Calculated properties

Al3NiN (Pm-3m), on the lattice of Fe3NiN / GGA-PBEsol / mean nearest-neighbour distance 2.009 Å / mean distance d_avg of the 2 nearest atoms from the Al site 1.856 Å
Ga3As2N, isolated sheet / GGA-PBEsol / mean nearest-neighbour distance 2.005 Å / thickness excluding van der Waals radii 0.000 Å / a-axis length 6.472 Å / mean distance d_avg of the 3 nearest atoms from the As site 2.331 Å